DFT results

At the r2SCAN+SOC level, MoP (P-6m2) (remark: not checked against measurements) shows a (ρ₀λ)_a, constant mean free path of 12.9 ×10⁻¹⁶ Ω m², a ρ₀λ product along c (constant mean free path approximation) of 9.16 ×10⁻¹⁶ Ω m² and a direction-averaged ρ₀λ product (constant mean free path approximation) of 11.4 ×10⁻¹⁶ Ω m².
At the harmonic transition-state theory on r2SCAN+rVV10//rev-vdW-DF2 level, the dissociation of adsorbed MoO2F2 into adsorbed MoO2F and F on Mo(111) (remark: the same calculation in rev-vdW-DF2 missed its lab check on barriers; no saddle, as the path falls straight to the products) shows a decadic logarithm of the forward rate coefficient in s⁻¹ at 200 °C of 10.2, a decadic logarithm of the forward rate coefficient in s⁻¹ at 300 °C of 10.7, a decadic logarithm of the forward rate coefficient in s⁻¹ at 400 °C of 11.0, a base-10 logarithm of the per-site reverse rate constant in s⁻¹ at 300 °C and unit coverages of 7.3 and a log10 of the fraction of gas-phase collisions with the surface that lead to reaction at 300 °C of 0.0.
At the r2SCAN+SOC + Boltzmann transport with a constant mean free path level, ZrNbP (Pnma) (at the r2SCAN equilibrium geometry, lattice constants ordered b < a < c) (remark: the same calculation in r2SCAN missed its lab check) shows an initial slope dρ_H/dB of the ordinary Hall resistivity for B ∥ a at 295 K (negative if electron-like) of -2.74 ×10⁻¹⁰ m³/C, an ordinary low-field Hall coefficient R_H for B ∥ b at 295 K (negative for electrons) of -2.38 ×10⁻¹⁰ m³/C, a weak-field ordinary Hall constant at 295 K for a c-axis field (positive if hole-like) of -7.64 ×10⁻¹⁰ m³/C and a direction-averaged initial slope dρ_H/dB of the ordinary Hall resistivity at 295 K (negative if electron-like) of -4.26 ×10⁻¹⁰ m³/C.
According to harmonic transition-state theory on RPBE//rev-vdW-DF2, the reaction AlCpCl2* → AlCpCl* + Cl* on Al/Sc-terminated Al3Sc(111) has a decadic logarithm of the forward rate coefficient in s⁻¹ at 200 °C of 11.2, a decadic logarithm of the forward rate coefficient in s⁻¹ at 300 °C of 11.4, a decadic logarithm of the forward rate coefficient in s⁻¹ at 400 °C of 11.6, a base-10 logarithm of the per-site reverse rate constant in s⁻¹ at 300 °C and unit coverages of 10.0 and a log10 of the fraction of gas-phase collisions with the surface that lead to reaction at 300 °C of -1.0.
According to PBEsol, wurtzite Al0.75Sc0.25N with La on 16.7% of the cation sites ((0001) film at +1% biaxial strain, one quasi-random Al28Sc12La8N48 cell) (remark: not checked against measurements) has a piezoelectrically stiffened longitudinal sound velocity along the c axis of 7.23 km/s.
At the ωB97M-V//ωB97X-D3(BJ) level, gaseous VMe⁻ (anion of: methylvanadium) shows a ground-state multiplicity of 4.
According to r2SCAN+rVV10, a 6-atom Co cluster on Si(111), with one CH3 on each top Si atom (lowest form found, unreacted with the surface) (remark: this method missed its lab check; an atom lies within the surface; includes the cost of raising sunken adatoms to the surface; a larger cell may hold a lower, longer shape; rests on an intact structure that is metastable against reacting with the surface) has an island binding energy per atom with respect to well-separated adatoms (> 0 if bound) of -0.59 eV.
At the ωB97M-V//r2SCAN+rVV10 level, F2 adsorbed on the bare a-InGaZnO4 surface (a = amorphous) (coverage 0.86 per nm², reacted: split into F (on Ga and Zn) and F (on Zn), 1 F-F bond opened) (remark: not checked against measurements; one small patch, and a learned potential made the glass; other products may be lower) shows an energy of reactive adsorption from the gas phase, negative for exothermic adsorption of -4.48 eV.
At the PBEsol on r2SCAN+rVV10 geometries level, a free-standing (101) film of 8 cation layers cut from polar orthorhombic (Pca21) HfO2 (polar axis c, with 5 H2O taken up on each face per 36 Å² cell) (remark: not checked against measurements; it may have no barrier to the lower form; some molecules are loosely bound and turn easily; sensitive to the arrangement of H; only metastable) shows an E_vac at the face with positive polarisation charge referenced to E_vac at the face with negative polarisation charge of -2.80 eV.
According to PBEsol on r2SCAN geometries, interstitial He at the I2 stacking fault on (0001) in ZnO (P63mc) (charge state 0) (remark: not checked against measurements) has a ΔE_seg, most favourable site in the fault, negative values favouring segregation of 0.283 eV and an E_seg at the most stable site near the fault, negative for binding of 0.000 eV.
According to r2SCAN, F-43m 3C-SiC with B impurities filling 3.12% of the Si sites (N_B = 1.5×10²¹ cm⁻³) (neutral dopants in a periodic supercell, undoped r2SCAN lattice parameters, without SOC) (remark: the same calculation in HSE06 missed its lab check) has a rigid-band m*_opt of the dopant-free host at matched hole concentration of 0.711 m_0 and an unscreened intraband plasma energy ħω_p of the dopant-free host with the Fermi level rigidly shifted to the same hole density of 1.71 eV.
At the transition-state theory on RPBE//r2SCAN+rVV10 level, the reaction SiH2Cl2(g) → SiHCl2* + H* (dissociative adsorption) at the two atoms of one dimer (bare Ge and bare Ge) on clean Ge0.875Sn0.125(001)-(2×1), coherently strained to the Ge lattice constant (−1.9%) (2.56 nm² slab cell) (remark: r2SCAN+rVV10 missed its lab check on barriers; one random arrangement of the alloy) shows a log10(rate/s⁻¹) per free site from the gas at 1 Torr, 300 °C of -6.0, a log10(rate/s⁻¹) per free site from the gas at 1 Torr, 400 °C of -4.9 and a log10(rate/s⁻¹) per free site from the gas at 1 Torr, 500 °C of -4.1.
According to harmonic transition-state theory on optB88-vdW//rev-vdW-DF2, the reaction COOH* → CO2* + H* on Ir(211) (remark: the same calculation in rev-vdW-DF2 missed its lab check on barriers) has a decadic logarithm of the forward rate coefficient in s⁻¹ at 200 °C of 4.0, a decadic logarithm of the forward rate coefficient in s⁻¹ at 300 °C of 5.6, a decadic logarithm of the forward rate coefficient in s⁻¹ at 400 °C of 6.8 and a base-10 logarithm of the per-site reverse rate constant in s⁻¹ at 300 °C and unit coverages of 3.8.
According to optB88-vdW//rev-vdW-DF2, H loss from cyclo[C(CH2CH3)CH2CH2CH2CH]* to the surface, giving cyclo[C(CH2CH3)CH2CH2CHCH]* + H*, on Ru(10-15) (remark: the same calculation in rev-vdW-DF2 missed its lab check) has a forward activation barrier from the adsorbed reactant of 0.25 eV and an E_TS relative to the gas-phase reactant of -1.85 eV.
According to LAK on r2SCAN geometries, an O atom (bonded to 1 In and 3 Ga; 2.79 Å from the defect) at an O vacancy (charge 0; the missing O was bonded to 2 In and 2 Ga; nearest metals In at 2.0 Å, In at 2.0 Å, Ga at 2.1 Å, Ga at 2.5 Å and Ga at 3.1 Å) in amorphous InGaO_x (In/Ga = 1/5) (remark: such values missed their lab check; a learned potential made the glass; the sign means little, as η is near 1) has a C_Q(¹⁷O) of 2.21 MHz.
According to rev-vdW-DF2, the dissociation of adsorbed CH3CH2CH into adsorbed CH3CH2C and H on Co(0001) (remark: not checked against measurements) has a reaction energy for separately adsorbed reactants and products of -0.59 eV.
According to transition-state theory on HSE06-D3(BJ)//r2SCAN+rVV10, HfCl4 adsorbed on a full inhibitor layer of butylphosphonic acid (bound by BuPO3H2 + OH* → PC4H10O3* + H2O; 0.7 per nm²) on methylated a-SiO2 (SiOCH model) with 2.8 Si-CH3 and 1.4 OH per nm² (10 Pa gas pressure, 1.45 nm² cell) (remark: not checked against measurements; one patch of a glass that a learned potential made; the slab may have a lower form; with estimated vibrations) has a log10 θ_eq of the intact molecule at 250 °C, neglecting reactions of 0.0.
At the r2SCAN + Boltzmann transport with a constant relaxation time level, La5Pb3As (P63/mcm) (r2SCAN-optimized geometry) (remark: this method missed its lab check on Hall coefficients for a constant mean free path; its Fermi surface is small, so slight doping could change this greatly; the mean Hall coefficient's sign depends on the scattering that is assumed) shows an initial slope dρ_H/dB of the ordinary Hall resistivity for B ∥ a at 295 K (negative if electron-like) of 269 ×10⁻¹⁰ m³/C, a weak-field ordinary Hall constant at 295 K for a c-axis field (positive if hole-like) of -202 ×10⁻¹⁰ m³/C and a direction-averaged initial slope dρ_H/dB of the ordinary Hall resistivity at 295 K (negative if electron-like) of 112 ×10⁻¹⁰ m³/C.
At the HSE06 level, wurtzite AlN with Yb on 4.17% of the cation sites (stress-free, one quasi-random Al46Yb2N48 cell) (remark: the same calculation in r2SCAN+rVV10 missed its lab check) shows an ε_∞,⊥ of 4.23 and an ε_∞,∥ of 4.40.
At the HISS level, O_i in a-In-Zn-O (In:Zn = 2:1) (at a site where it rests at charge 0 as a peroxide ion, with O bonded to Zn at 2.03 Å, In at 2.18 Å, Zn at 2.44 Å, and O bonded to Zn at 2.09 Å, In at 2.28 Å, In at 2.56 Å) (remark: a learned potential made the glass; not checked against measurements, and a related check on crystals missed; one site in one model) shows a transition level ε(0/-2) measured down from the CBM of 0.71 eV and a transition level ε(0/-2) measured from the VBM of 2.13 eV.
At the harmonic transition-state theory on RPBE//rev-vdW-DF2 level, the RhF6* + Al* → RhF5* + AlF* step on the (111) surface of Rh (remark: the barrier may be too low, as DFT didn't follow the whole path) shows a base-10 logarithm of the per-site reverse rate constant in s⁻¹ at 300 °C and unit coverages of -18.0.
According to ωB97M-V//ωB97X-D3(BJ), gaseous IrCp(CO)(CNMe) (name: carbonyl(cyclopentadienyl)(methyl isocyanide)iridium) has a C 2p contribution to the hole orbital after ionisation without geometry relaxation of 49 %, an Ir 5d contribution to the hole orbital after ionisation without geometry relaxation of 33 %, a N 2p contribution to the hole orbital after ionisation without geometry relaxation of 8 %, an O 2p contribution to the hole orbital after ionisation without geometry relaxation of 6 % and a r_rms of the orbital vacated on vertical ionisation of 2.2 angstrom.
According to rev-vdW-DF2, Rh(cyclo[CCHCHCHCH])(C2H4)2 adsorbed on Al/Rh-terminated RhAl(110) has a net charge of the adsorbed species by Bader analysis of -1.46 e, an adsorption-induced work function shift Δφ for a surface area of 1.77 nm² per adsorbate of -0.49 eV and a highest harmonic vibrational frequency of the adsorbate of 3129 1/cm.
At the optB88-vdW//rev-vdW-DF2 level, atomic I adsorbed on Si-terminated C54-TiSi2(111) precovered with 17.6 Ti per nm² (simulation cell of 1.36 nm² in the surface plane) (remark: the same calculation in rev-vdW-DF2 missed its lab check on clean surfaces; the program warned about an electronic state) shows a chemisorption or physisorption energy (negative if bound) of -4.12 eV and a change in E_ads with respect to the pristine surface (positive = less strongly bound) of -1.68 eV.